Simulation summary

Calculations on LaZn₂AlSi in Imm2 with r²SCAN yield a mean Bader basin volume (La) of 22.4 Å³, a mean Bader basin volume (Zn) of 18.2 Å³, a mean Bader basin volume (Al) of 11.7 Å³ and a mean Bader basin volume (Si) of 24.8 Å³.

Calculations on MgPd9Te2 in P4/mmm with r²SCAN yield a mean Bader basin volume (Mg) of 5.6 Å³, a mean Bader basin volume (Pd) of 16.8 Å³ and a mean Bader basin volume (Te) of 18.8 Å³.

Calculations on Rh₂GaAs in P2₁/c with r²SCAN yield a mean Bader basin volume (Rh) of 16.6 Å³, a mean Bader basin volume (Ga) of 13.1 Å³ and a mean Bader basin volume (As) of 14.9 Å³.

With r²SCAN, we obtain for SrAsP2 in C2/m a mean Bader basin volume (Sr) of 19.2 Å³, a mean Bader basin volume (As) of 22.4 Å³ and a mean Bader basin volume (P) of 25.9 Å³.

Calculations on Tm₅Ir₄Si₁₀ in P4/mbm with r²SCAN yield a mean Bader basin volume (Tm) of 14.6 Å³, a mean Bader basin volume (Ir) of 23.9 Å³ and a mean Bader basin volume (Si) of 16.1 Å³.

Calculations on LaRh2SnP in P4/nmm with r²SCAN yield a mean Bader basin volume (La) of 21.3 Å³, a mean Bader basin volume (Rh) of 19.7 Å³, a mean Bader basin volume (Sn) of 21.1 Å³ and a mean Bader basin volume (P) of 16.3 Å³.

With r²SCAN, we obtain for SmRuGe in P4/nmm a mean Bader basin volume (Sm) of 20.9 Å³, a mean Bader basin volume (Ru) of 18.3 Å³ and a mean Bader basin volume (Ge) of 22.5 Å³.

Calculations on K3Ac2PuS6 in C2/m with r2SCAN+rVV10 yield a mean Bader basin volume (K) of 21.6 Å³, a mean Bader basin volume (Ac) of 25.0 Å³, a mean Bader basin volume (Pu) of 21.2 Å³ and a mean Bader basin volume (S) of 36.2 Å³.

Calculations on TiNbPd in P3̄m1 with r²SCAN yield a mean Bader basin volume (Ti) of 11.3 Å³, a mean Bader basin volume (Nb) of 17.3 Å³ and a mean Bader basin volume (Pd) of 19.6 Å³.

With r²SCAN, we obtain for Ca2PdCu3Ga4 in P-4m2 a mean Bader basin volume (Ca) of 13.8 Å³, a mean Bader basin volume (Pd) of 21.8 Å³, a mean Bader basin volume (Cu) of 17.8 Å³ and a mean Bader basin volume (Ga) of 18.6 Å³.

With r2SCAN+U+rVV10, we obtain for C₂H₇MnO₈P in P2₁/c a mean Bader basin volume (Mn) of 10.1 Å³, a mean Bader basin volume (H) of 2.2 Å³, a mean Bader basin volume (C) of 6.3 Å³, a mean Bader basin volume (P) of 3.5 Å³ and a mean Bader basin volume (O) of 15.4 Å³.

Calculations on Co₂B in Pnma with r²SCAN yield a mean Bader basin volume (Co) of 9.3 Å³ and a mean Bader basin volume (B) of 7.4 Å³.